DFT results

formula  symmetry  case  theory  remark  result
Hf5MoC4N2  C2/m  using the Hf5ZrC4N2 cell parameters  r²SCAN  -  density of states within about 0.4 eV of the Fermi level 0.254 states/eV per atom
HfTiZr2S8  C2  -  optB88-vdW  -  formation energy -1.8 eV/atom
PtPdNi2  R-3m  ferromagnetic  PBEsol  -  computed band gap 0.0 eV
LaScOS2  P4/nmm  -  vdW-DF-cx  -  volume 20 Å³/atom
NbCu3Al8  C222  at 12 GPa  r²SCAN  -  lattice constant a 5.041 Å; lattice constant b 8.643 Å; lattice constant c 7.911 Å; density 4.812 g/cm³; mean distance to the nearest neighbour 2.481 Å; mean distance from the Nb site to its 10 nearest neighbours 2.560 Å
CrPt2Ni  I-4m2  -  PBEsol  -  formation energy -0.2 eV/atom
Co2Au2CuSb  P-6m2  -  HSE06  -  magnetic moment 0.6 μB/atom
Sc4SbTe4  I4/m  -  PBEsol  -  formation energy -1.1 eV/atom
Ta4NbMo  Amm2  -  PBEsol  -  density of states within about 0.2 eV of the Fermi level 1.147 states/eV per atom
LuYMg6  P4/mmm  -  r²SCAN  -  computed band gap 0.0 eV
Pt3ZrO  Pm-3m  using the Ti3ZrO cell parameters  r²SCAN  -  bulk modulus 225 GPa
Y3Sc2SiTe5  C2/m  +0.8% biaxial strain parallel to (010)  r²SCAN+D3(BJ)  -  density of states within about 0.4 eV of the Fermi level 0.300 states/eV per atom; energy relative to the unstrained cell 1.661 meV/atom; mean in-plane stress, positive in tension 1.094 GPa
FeNi5  P4/mmm  -  r²SCAN  -  magnetic moment 1.0 μB/atom
Ba4Zn6TlInSn8  I-42m  -  HSE06  doubtful  density of states within about 0.4 eV of the Fermi level 0.195 states/eV per atom
In5MnPt6  Immm  -  optB88-vdW  -  magnetic moment 0.4 μB/atom
NpAl3  Pm-3m  +4.5% uniaxial strain along [110]  PBEsol  not the ground state; without LO-TO splitting  highest zone-center phonon 278 cm-1
MnCo3Al2Ga2  P4/mmm  P4/mmm order with 25% unlike pairs  PBEsol  -  magnetic moment 0.3 μB/atom
β-indium monoselenide  -  -  LDA  -  lowest optical phonon at the zone centre (negative if imaginary) 18.21 cm⁻¹
In3GaSe4  R3m  -  r²SCAN+D3(BJ)  -  electron effective mass 0.12 m_e
Ca2RhZnO6  C2/m  at 5 GPa  PBEsol  -  volume 11 Å³/atom
Hf3AuN  Pm-3m  +1% biaxial strain parallel to (110)  r²SCAN+D3(BJ)-ATM  -  computed band gap 0.0 eV
CdAs2S4  R-3m  -  PET-MAD-S 1.6+D3(BJ) (machine-learned potential)  -  elastic constant C44 16.20 GPa; Poisson's ratio (Hill average) 0.310
Pt3PdCo4  P4mm  -  HSE06  -  density of states within about 0.2 eV of the Fermi level 0.374 states/eV per atom; spin polarisation near the Fermi level -40.82 %; largest spin moment on one atom 2.378 μB
BaAs2H8  C2/m  -  r²SCAN+D3(BJ)  -  computed smallest direct gap 2.083 eV